Simulation summary

Q: What does r²SCAN give for ordered NaTa0.5Nb0.5O3 (space group Imm2)?
A: The average electron effective mass is 0.48 m_0.

Task: estimate the GLLB-SC result for ordered Si0.5Sn0.5 (space group I-4).
Answer: average electron effective mass 0.27 m_0